First-principles data

Crystal; Space group; Theory; DOS within ~0.2 eV of EF [states/eV per atom]; Average band velocity magnitude at EF [10⁵ m/s]
AgTlTe2; #119; DFT-PBEsol; 0.353; 8.544